DFT results

PBEsol predicts that Sr2PbSnO (space group P4/mmm) has a polycrystalline shear modulus in the Voigt-Reuss-Hill approximation of 28.58 GPa, a Hill Young's modulus E_H of 72.51 GPa, a frequency of the highest optical mode at Γ in the computed cell of 252.1 cm⁻¹, a ν (Hill average) of 0.269, a polycrystalline longitudinal elastic wave velocity v_l of 3.672 km s⁻¹ and a transverse wave speed c_T in a polycrystalline solid of 2.066 km s⁻¹.
PET-OMat-S (machine-learned potential) predicts that Yb2Pd5Pt (space group I4/mmm) has a polycrystalline shear modulus in the Voigt-Reuss-Hill approximation of 59.42 GPa, a Hill Young's modulus E_H of 156.0 GPa, a frequency of the highest optical mode at Γ in the computed cell of 178.8 cm⁻¹, a mixing energy relative to YbPt3 and YbPd3 in the Pm-3m structure of -6.201 meV/atom, a ν (Hill average) of 0.313 and a polycrystalline longitudinal elastic wave velocity v_l of 4.088 km s⁻¹.
SevenNet-l3i5 (machine-learned potential) gives Cr3MoC2 (space group Fmm2) a polycrystalline shear modulus in the Voigt-Reuss-Hill approximation of 108.1 GPa, a Hill Young's modulus E_H of 288.3 GPa, a frequency of the highest optical mode at Γ in the computed cell of 558.6 cm⁻¹, a mixing energy relative to Cr2C and Mo2C in the I4/mcm structure of 75.48 meV/atom, a ν (Hill average) of 0.333 and a polycrystalline longitudinal elastic wave velocity v_l of 7.428 km s⁻¹.
r²SCAN+D3(BJ) gives ScSbSe3 (space group Cm) a polycrystalline shear modulus in the Voigt-Reuss-Hill approximation of 23.42 GPa, a Hill Young's modulus E_H of 58.28 GPa and a ν (Hill average) of 0.244.